Formula & Case & Theory & Largest displacement of a host atom [Å] & Strain energy of the host lattice [eV] \\
\hline
atomic N on the Si-terminated tetragonal MoSi2(112) surface & nitrogen coverage of 1.2 nm⁻², most stable position & rev-vdW-DF2 & 0.45 & 0.32 \\